Computed values

compound	system	method	remark	minimum E_form over sites (q = -1, hydroxyl next to 2 trapped electrons) [eV]
interstitial hydrogen in amorphous InGaZnO₄ quenched at 270 K/ps	168-atom sample no. 8, Fermi level at the conduction band minimum, against ½H2	HSE06 (relaxed in HSE06)	a learned potential made the glass; not checked against measurements; includes a lasting rearrangement of the glass	-0.42